Calculated properties

* α-cristobalite SiO2(101) slab bearing 4.9 single silanols (≡Si-OH) per square nanometer of surface, band of the antisymmetric deformation of CH3 bonded to N (12 modes per cell) at the reacting site after the step O-H* + Mo(NMe2)4 → O-Mo(NMe2)3* + HNMe2, 1.6 nm² cell: GGA-PBEsol (remark: such values missed their lab check in r2SCAN+rVV10; the product may have lower forms) harmonic wavenumber (intensity-weighted mean) 1409 cm-1
* β-Si3N4(10-10) functionalized with NH2 at 4.5/nm² and NH at 4.5/nm², band of the umbrella of CH3 bonded to N (6 modes per cell) at the reacting site after the step N-H* + Hf(NMe2)4 → N-Hf(NMe2)3* + HNMe2, 1.3 nm² cell: r²SCAN+rVV10 (remark: such values missed their lab check in r2SCAN+rVV10; the product may have lower forms) harmonic wavenumber (intensity-weighted mean) 1429 cm-1, harmonic wavenumber with D in place of H 1069 cm-1
* amorphous HfO2 with 6.7 OH/nm², band of the bend of OH bonded to two Hf (the 2nd highest in wavenumber of 4 such; one mode per cell) at the reacting site before the step O-H* + HfCl4 → O-HfCl3* + HCl, 1.2 nm² cell: r²SCAN+rVV10 (remark: such values missed their lab check in r2SCAN+rVV10; one small patch, and a learned potential made the glass) harmonic wavenumber 760 cm-1, harmonic wavenumber with D in place of H 616 cm-1